Simulation summary

HSE06 ΔSCF on r2SCAN geometries run on amorphous InGaZnO4 of low density (5.53 g/cm³), In atom (with a share of the trapped electrons; neighbours O at 2.08, 2.12, 2.13 and 2.22 Å; nearest metal In at 2.88 Å; 3.37 Å from the defect) at interstitial H (charge -1; as a hydroxyl; nearest metals In at 2.5 Å, Ga at 2.5 Å, Ga at 2.6 Å, Zn at 2.6 Å and In at 3.1 Å) (remark: not checked against measurements; a learned potential made the glass; metals trap two of the electrons, and in HSE06 such forms are almost never as stable as charge +1; includes a lasting rearrangement of the glass; without the cell's charged background, about 0.2 eV higher per unit of positive charge) finished: core-level In 3d binding-energy shift (relative to its element's mean in the defect-free film) = -0.36 eV